Computed values

When an isolated pair of neutral Cr and I atoms (lowest electronic state found, relative to the separate atoms) is calculated with scalar-relativistic LDA (remark: not checked against measurements), the energy relative to the separated atoms at R = 0.3 Å is 8040.3 eV, the energy relative to the separated atoms at R = 0.35 Å is 5431.7 eV, the energy relative to the separated atoms at R = 0.4 Å is 3818.5 eV, the energy relative to the separated atoms at R = 0.45 Å is 2764.1 eV, the energy relative to the separated atoms at R = 0.5 Å is 2015.2 eV and the energy relative to the separated atoms at R = 0.6 Å is 1089.2 eV.

When the gas-phase dissociative ionization e⁻ + BH(NEt2) → B(NEt2) + H⁺ + 2 e⁻ is calculated with r²SCAN-D4//ωB97X-D3(BJ) (remark: not checked against measurements), the reaction threshold energy from thermochemistry at 0 K is 16.85 eV.

When the etch step (*Ge)2(*GeH)GeF + HF(g) + NH3(g) → (*Ge)(*GeH)GeF2 + *GeH + NH3(g) (HF breaking the Ge-Ge back bond, with NH3 as the proton's relay) on germanium (100) surface in the 2×1 reconstruction with one hydrogen atom at each end of every dimer (1.28 nm² cell) is calculated with HSE06-D3(BJ)//r²SCAN+rVV10 (remark: its k-points omit Γ, so the gap may be too wide), the calculated energy gap Eg of the thin slab with its surface states prior to the reaction is 1.75 eV, the vacuum-referenced highest occupied eigenvalue of the slab prior to the step is -5.42 eV, the slab LUMO energy vs. vacuum before the reaction step is -3.67 eV, the calculated band gap Eg of the thin slab after reaction (surface states included, any gas-phase product removed) is 1.78 eV, the highest occupied orbital energy ε_HOMO of the slab relative to E_vac (post-step, any volatile product removed) is -5.67 eV and the bottom of the slab's unoccupied states relative to vacuum at the end of the step, with any evolved gas removed is -3.89 eV.

We ran r²SCAN on an extra Mo atom in phosphosilicate glass with one P to eight Si (charge +1, mean over cells' lowest sites) (remark: this method missed its lab check; the glass is a bond-switching model) and found that its shortest Mo–X distance (X = any atom) is 1.91 Å.

We ran transition-state theory on optB88-vdW//r²SCAN+rVV10 on H2 adsorbed on a full inhibitor layer of aniline (bound by aniline → C6H6N* + ½ H2; 2.0 per nm²) on W(110) (clean surface) (1.48 nm² cell, gas at 10 Pa) (remark: r2SCAN+rVV10 missed its lab check on layers' densities and losses; includes a rearrangement of the surface; the adsorbed molecule has a nearly broken bond) and found that its log10 θeq of the intact molecule at 250 °C, neglecting reactions is -8.8.

When a Hg(Si) center in β-Si₃N₄ (in its lowest form at each charge) is calculated with HSE06 (remark: the supercell may bias an open shell's anisotropy; not checked against measurements), the change in defect formation energy at -1.5% volumetric strain under hydrostatic deformation, charge state 0 is 382 meV, the change in defect formation energy at +1.5% volumetric strain under hydrostatic deformation, charge state 0 is -381 meV, the strain-induced shift in formation energy under -2% in-plane biaxial strain on (001), charge state q = 0 is 703 meV, the strain-induced shift in formation energy under +2% in-plane biaxial strain on (001), charge state q = 0 is -785 meV, the formation energy at -1% strain under [100] uniaxial stress relative to the unstrained crystal, charge state 0, energetically most favourable orientation is 10 meV and the formation energy at +1% strain under [100] uniaxial stress relative to the unstrained crystal, charge state 0, energetically most favourable orientation is -200 meV.

We ran r²SCAN on the 15 non-hydroxyl O atoms (those within 4 Å of the defect) at an O vacancy holding two H (charge +2; as one H on metal and a hydroxyl; the missing O was bonded to 3 Ga; nearest metals Ga at 1.6 Å, Ga at 2.0 Å, Ga at 2.7 Å, Ga at 3.4 Å and Ga at 3.4 Å) in amorphous Ga-Zn oxide (Ga:Zn = 2:1) (remark: not checked against measurements; a learned potential made the glass; includes a lasting rearrangement of the glass; without the cell's charged background, about 0.2 eV higher per unit of positive charge) and found that its mean initial-state ΔEB(O 1s) relative to the same atoms with no defect is 0.00 eV.

We ran r²SCAN-D4/SMD//B3LYP-D4 on the aqueous cleavage of the Si-O bond of Si(OSi(OH)3)F2-OSi(OH)3 (a cluster model of SiO2) by HF (3 further explicit waters, etchant at 1 mol/L, associative path) (remark: this method missed its lab check) and found that its activation free energy at 25 °C (largest rise from the reactants or any earlier minimum) is 28.2 kJ/mol and its decadic logarithm of the Eyring–Polanyi rate per bond in s⁻¹ at 25 °C with etchant at 1 mol dm⁻³ is 7.9.

When gaseous AlPhCl2 is calculated with PBE0-D3(BJ), the permanent electric dipole moment is 2.61 D, the HOMO energy, E_HOMO is -7.68 eV, the calculated HOMO–LUMO gap is 6.09 eV, the zero-point vibrational energy is 247.6 kJ/mol, the standard entropy S° at 298 K is 395 J/(mol K) and the harmonic ν̃ of the most intense IR band is 599 cm⁻¹.

We ran r²SCAN+rVV10 on Ta substitutional at the Zr site of freestanding single-layer 1T-ZrS₂ (remark: such values missed their lab check) and found that its E(−/2−) - E_VBM is 1.97 eV, its E_CBM - E(−/2−) is -0.44 eV and its Fermi-level position of the -1/-2 charge-state transition, with the vacuum level as zero is -4.83 eV.

We ran PBEsol on TiO₂ anatase ((100) film at +1% biaxial strain, space group Imma) (remark: not checked against measurements) and found that its deformation energy vs. the unstressed lattice is 6.0 meV per formula unit and its ½(σ11 + σ22) in the film plane (positive when tensile) is 2.7 GPa.

When the gas-phase electron-impact dissociative ionization Nb(NH₂)₂ + e⁻ → NH₂⁺ + Nb(NH₂) + 2e⁻ is calculated with CCSD(T)//ωB97X-D3(BJ) (remark: not checked against measurements), the reaction threshold energy from thermochemistry at 0 K is 15.21 eV.

We ran optB88-vdW//rev-vdW-DF2 on the reaction Ti(CH3NCH2)(N(CH3)2)2(Cp)* → Ti(N(CH3)2)2(Cp)* + CH3NCH2* on Al-terminated γ-TiAl(110) (remark: this method puts whole depositions too far uphill) and found that its energy of reaction with all species adsorbed separately is -1.16 eV.

When the gas-phase ion-pair formation e⁻ + BMe(OH)2 → BMe(OH)⁺ + OH⁻ + e⁻ is calculated with B2GP-PLYP-D3(BJ)//ωB97X-D3(BJ) (remark: not checked against measurements), the reaction threshold energy from thermochemistry at 0 K is 10.66 eV.

We ran rev-vdW-DF2 on the reaction Ru(C6H6)(chd)* → Ru(C6H6)* + chd* on Ru(0001) precovered with 7.5 H per nm² (1.59 nm² cell, chd: 1,3-cyclohexadiene) (remark: this method missed its lab check on clean surfaces' barriers; only an estimate, as no saddle converged) and found that its activation energy (Ea) relative to the adsorbed reactant state is 3.44 eV and its ETS relative to the gas-phase reactant is 1.83 eV.

When Si-doped layered hexagonal GaN with charge-compensating cation vacancies (Si on 12.5%, vacancies on 4.17% of cation sites), layers held flat (stress-free, one quasi-random Ga40Si6N48 cell) is calculated with PBEsol (remark: not checked against measurements), the lattice parameter a is 3.265 Å and the unit-cell edge c is 4.699 Å.

When interstitial molecular O₂ in amorphous indium gallium oxide (In:Ga = 1:2) (charge 0, as a triplet O2 molecule, with O bonded to Ga at 2.26 Å, and O bonded to no metal) is calculated with r²SCAN (remark: a learned potential made the glass), the O–O bond distance is 1.215 Å, the highest harmonic vibrational frequency of the defect atoms (host fixed) is 1485 cm⁻¹ and the average Bader charge of those O atoms is -0.09 e.

We ran transition-state theory on RPBE with r²SCAN+rVV10's prefactor on a single Ti adatom at a close-packed step of Cu(100) (remark: the same calculation in r2SCAN+rVV10 missed its lab check on barriers; the prefactor is assumed, and may be tenfold off) and found that its step-down rate per path via exchange with a step-edge atom at 25 °C is 2.8e+07 s⁻¹, its step-down rate per path via exchange with a step-edge atom at 100 °C is 2.9e+08 s⁻¹, its step-down rate per path via exchange with a step-edge atom at 250 °C is 4.3e+09 s⁻¹ and its step-down rate per path via exchange with a step-edge atom at 400 °C is 1.9e+10 s⁻¹.

When gaseous MoCp2(OMe)2 (name: bis(cyclopentadienyl)dimethoxomolybdenum) is calculated with ωB97X-D3(BJ), the shortest center-to-ligand Mo-C distance is 2.258 Å, the longest Mo–C distance from the central atom to a ligand is 2.373 Å, the Mo(center)–O(ligand) distance is 2.011 Å, the ∠Cp–Mo–Cp is 138 °, the θ_min(Cp–Mo–O) is 104 ° and the largest Cp(centroid)–Mo–O angle is 107 °.

We ran HSE06 ΔSCF on r²SCAN+rVV10 geometries on a surface Hf atom (bonded to 6 O, and to Cl of the adsorbate; 1.4 Å below the adsorbate-free surface's top heavy atom; one of 3 alike) beside the adsorbed product of the step HfCl4 → HfCl3* + Cl* on bare monoclinic HfO2(-111) (coverage 0.76 per nm²) (remark: its lab check passed, but had no case like this; its calibration, in a metal, may not carry over; the product may have lower forms; less sure for a transition metal in a compound) and found that its hafnium 4f7/2 ionisation energy referred to the adsorbate-free surface's vacuum level after calibration against a single measured line is 21.64 eV.

When a C atom (in C9H24HfN3; bonded to 3 H and C; one of 3 alike) of the adsorbed product of the step O-H* + Hf(NEtMe)4 → O-Hf(NEtMe)3* + HNEtMe on hydroxylated (0001) surface of α-Al₂O₃ with a bridging OH density of 15.3 nm⁻² (coverage 0.73 per nm²) is calculated with HSE06 ΔSCF on r²SCAN+rVV10 geometries (remark: not checked against measurements; the product may have lower forms), the C 1s core-level shift vs. C bound to 3 H and another C in gas-phase TEMAH is -1.44 eV.

We ran r²SCAN on an O atom (bonded to 1 In, 1 Ga and 1 Zn; 3.63 Å from the defect) at an O vacancy holding one H (charge +1; as H on metal; the missing O was bonded to 2 Ga and 1 Zn; nearest metals Ga at 1.9 Å, Zn at 2.7 Å, Ga at 3.1 Å, Zn at 3.2 Å and Ga at 3.3 Å) in amorphous InGaZnO4 of low density (5.24 g/cm³) (remark: not checked against measurements; a learned potential made the glass; without the cell's charged background, about 0.2 eV higher per unit of positive charge; with the core hole its sign may differ) and found that its initial-state O 1s core-level binding energy shift relative to the O average in the defect-free film is 0.68 eV and its initial-state ΔBE(O 1s) vs. the same atom without the defect is 0.12 eV.

When I on P's site in zinc-blende InP (F-43m) (charge +2, no free-carrier scattering, 1e20 defects/cm³) is calculated with r²SCAN + T-matrix and Boltzmann transport (remark: this method missed its lab check on dopants that give free carriers; the defect's scattering is probably a little low), the lattice thermal conductivity at 300 K with defect scattering from force-constant changes only is 21.9 W m-1 K-1.

We ran HSE06 on oxygen vacancy with 2 incorporated fluorine atoms near the interface of amorphous Al₂O₃ on amorphous InGaZnO₄ (0.6 Å into the amorphous Al2O3 from interface 1) (remark: one site in one model; shallow levels aren't counted; includes a wider rearrangement of the stack) and found that its lowest-formation-energy charge state across the whole amorphous InGaZnO₄ band gap is 0.00 e.